At the r2SCAN+rVV10 level, wurtzite GaN with Sc on 33.3% of the cation sites, with the dopants filling adjacent basal planes in turn (stress-free, Ga32Sc16N48 cell) shows a (Z*$_{11}$ + Z*$_{22}$)/2 of Sc, mean, with axis 3 along c of 3.14 e, an average Born effective charge of Sc along the c axis of 3.09 e, a (Z*$_{11}$ + Z*$_{22}$)/2 of Ga, mean, with axis 3 along c of 2.71 e, an average Born effective charge of Ga along the c axis of 2.84 e, a (Z*$_{11}$ + Z*$_{22}$)/2 of N, mean, with axis 3 along c of -2.85 e and an average Born effective charge of N along the c axis of -2.92 e.

According to r2SCAN+rVV10, monoclinic (P21/c) HfO2 with Sc on 6.25% of the cation sites and W on 3.12% of the cation sites (stress-free, one quasi-random Hf29Sc2WO64 cell) has a mean Z* of Sc of 3.96 e, a mean Z* of Hf of 5.16 e, a mean Z* of W of 6.59 e and a mean Z* of O of -2.56 e.

At the r2SCAN+rVV10 level, Sc-doped monoclinic Hf$_{0.5}$Zr$_{0.5}$O$_{2}$ (P21/c) with Sc on 6.25% of cation sites and charge-compensating vacancies on 1.56% of O sites (clamped to the polar phase's (111) plane at -2% biaxial strain, in its own lowest orientation, one quasi-random Hf15Zr15Sc2O63 cell) (remark: the monoclinic phase is strongly distorted) shows a mean Z* of Sc of 3.91 e, a mean Z* of Hf of 5.17 e, a mean Z* of Zr of 5.27 e and a mean Z* of O of -2.61 e.

According to r2SCAN+rVV10, the tetragonal (P42/nmc) phase of HfO$_{2}$ doped with Sc on 6.25% of cation sites, with 1.56% of the O sites vacant for charge compensation (clamped to the polar phase's (001) plane at -1% biaxial strain, in its own lowest orientation, one quasi-random Hf30Sc2O63 cell) has a mean Z* of Sc of 3.95 e, a mean Z* of Hf of 5.26 e and a mean Z* of O of -2.63 e.

At the r2SCAN+rVV10 level, polar orthorhombic (Pca21) HfO2 with Sc on 9.38% of the cation sites and P on 9.38% of the cation sites (stress-free, one quasi-random Hf26Sc3P3O64 cell) shows a mean Z* of Sc of 3.95 e, a mean Z* of Hf of 5.14 e, a mean Z* of P of 4.09 e and a mean Z* of O of -2.47 e.

According to r2SCAN+rVV10, Sc-doped monoclinic Hf$_{0.5}$Zr$_{0.5}$O$_{2}$ (P21/c) with 6.25% of cation sites doped, charge-compensating O vacancies on 1.56% of O sites and uncompensated O vacancies on a further 3.12% (stress-free, one quasi-random Hf15Zr15Sc2O61 cell) has a mean Z* of Sc of 3.87 e, a mean Z* of Hf of 5.00 e, a mean Z* of Zr of 5.17 e and a mean Z* of O of -2.63 e.

According to r2SCAN+rVV10, the polar Pca2₁ phase of ZrO$_{2}$ with 6.25 cat.% Sc and compensating vacancies on 1.56% of O sites ((001) film at +2% biaxial strain, one quasi-random Zr30Sc2O63 cell) has a mean Z* of Sc of 3.94 e, a mean Z* of Zr of 5.34 e and a mean Z* of O of -2.67 e.

According to r2SCAN+rVV10, the tetragonal (P42/nmc) phase of ZrO$_{2}$ doped with Sc on 18.8% of cation sites, with 4.69% of the O sites vacant for charge compensation (stress-free, one quasi-random Zr26Sc6O61 cell) has a mean Z* of Sc of 3.93 e, a mean Z* of Zr of 5.35 e and a mean Z* of O of -2.67 e.